zincite (zinc oxide), vanadium-on-zinc substitution, q = +1, S = 2/2, without phonon–carrier scattering, orientational average
functional: r2SCAN + T-matrix and Boltzmann transport
remark: this method missed its lab check on dopants that give free carriers; the defect's scattering is probably a little low; leaves out scattering by the defect's spin or reorientation
lattice thermal conductivity at 300 K (1e17 defects/cm³): 48.1 W/(m K)
lattice thermal conductivity at 300 K (1e18 defects/cm³): 48.0 W/(m K)
lattice thermal conductivity at 300 K (1e19 defects/cm³): 47.6 W/(m K)
lattice thermal conductivity at 300 K (1e20 defects/cm³): 43.7 W/(m K)
lattice thermal conductivity at 300 K (1e21 defects/cm³): 28.4 W/(m K)

corundum-type gallium(III) oxide, aluminum in an interstitial position (Alᵢ), q = +3, w/o free-carrier scattering, directional avg.
functional: r2SCAN + T-matrix and Boltzmann transport
remark: this method missed its lab check on dopants that give free carriers; the defect's scattering is probably a little low
lattice thermal conductivity at 300 K (1e17 defects/cm³): 16.3 W/(m K)
lattice thermal conductivity at 300 K (1e18 defects/cm³): 16.3 W/(m K)
lattice thermal conductivity at 300 K (1e19 defects/cm³): 15.6 W/(m K)
lattice thermal conductivity at 300 K (1e20 defects/cm³): 12.1 W/(m K)
lattice thermal conductivity at 300 K (1e21 defects/cm³): 6.37 W/(m K)

4H-SiC (P63mc), Ga on C's site, 4H polytype, hexagonal (h) C site, neutral, 1 unpaired electron, 1e20 defects/cm³
functional: HSE06 (partly with r2SCAN force constants) + T-matrix and Boltzmann transport
remark: the same calculation in r2SCAN missed its lab check; leaves out scattering by the defect's spin or reorientation; rough, as its electronic state depends on the k-points
lattice thermal conductivity at 300 K (perpendicular to c): 119 W/(m K)
lattice thermal conductivity at 300 K (along c): 122 W/(m K)

indium gallium zinc oxide (R3m), gadolinium-on-gallium substitution (GdGa), ordered structural model, uncharged defects at 1 × 10²⁶ m⁻³, orientation-averaged
functional: r2SCAN + T-matrix and Boltzmann transport
remark: this method missed its lab check; the real, disordered material conducts heat much less well
lattice thermal conductivity at 300 K (free paths limited by boundaries to 20 nm): 4.92 W/(m K)
lattice thermal conductivity at 300 K (free paths limited by boundaries to 100 nm): 8.11 W/(m K)
lattice thermal conductivity at 300 K (free paths limited by boundaries to 1000 nm): 13.2 W/(m K)